Calculated properties

With r²SCAN+rVV10, we obtain for MnFe2B4 (Immm) (remark: doubtful) a formation energy from the elements of -0.29 eV/atom.

With HSE06, we obtain for tetragonal Na₃MnO₄ (I-42m, #121) a formation energy from the elements of -1.55 eV/atom.

With PBEsol, we obtain for monoclinic Sr₂HfPtO₆ (C2/m, #12) a formation energy from the elements of -2.59 eV/atom.

With LDA, we obtain for monoclinic HfZr₅C₃N₃ (Cm, #8) (remark: doubtful: it includes the strain energy of another functional's geometry) a formation energy from the elements of -1.57 eV/atom.

Calculations on orthorhombic Au₃PSe₄ (Pmn2₁, #31) with LDA (remark: doubtful: it includes the strain energy of another functional's geometry) yield a formation energy from the elements of 0.11 eV/atom.

Calculations on tetragonal V₂Mn (I4/mmm, #139) with MACE-MPA-0 (machine-learned potential) yield a formation energy from the elements of -0.25 eV/atom.

Calculations on rhombohedral Ti₂Al₃Ir₃ (R-3m, #166) with PET-OMat-S (machine-learned potential) yield a formation energy from the elements of -0.68 eV/atom.

With r2SCAN, we obtain for Ca2AuN (Cmcm) a formation energy from the elements of -0.94 eV/atom.

With LDA, we obtain for SrMgS2 (Pmmn) a formation energy from the elements of -2.02 eV/atom.

With optB88-vdW, we obtain for tetragonal Pd₈Ge (I4/mmm, #139) a formation energy from the elements of -0.13 eV/atom.

With HSE06, we obtain for trigonal PtCu₂Al₃ (P-3m1, #164) (remark: doubtful: it includes the strain energy of another functional's geometry) a formation energy from the elements of -0.58 eV/atom.

Calculations on tetragonal Ti₄CrMoFe₂ (P4/mmm, #123) with LAK (remark: doubtful: it includes the strain energy of another functional's geometry) yield a formation energy from the elements of 0.17 eV/atom.

With HSE06, we obtain for Rh4CuAl5 (P4/mmm) (remark: doubtful: it includes the strain energy of another functional's geometry) a formation energy from the elements of -1.14 eV/atom.

With HSE06, we obtain for Mn2Fe2PtNi3 (C2/m) (remark: doubtful: it includes the strain energy of another functional's geometry) a formation energy from the elements of -0.13 eV/atom.

With rev-vdW-DF2, we obtain for tetragonal silicon(IV) sulfide (SiS₂) (I4/mcm, #140) a formation energy from the elements of -0.72 eV/atom. Measurements on SiS2 (Ibam) find a formation enthalpy of -250.6 kJ/mol (298 K).

With LAK, we obtain for tetragonal K₂CdH₄ (I4/mmm, #139) a formation energy from the elements of -0.22 eV/atom.